Computed values

CaPt2In2 (P21/m) was studied in r2SCAN, where its resistivity × MFP, worst axis equals 39.4 ×10⁻¹⁶ Ω m².
La2Ag4InGa3 (No. 115) was studied in r2SCAN, where its resistivity × MFP, worst axis equals 17.3 ×10⁻¹⁶ Ω m².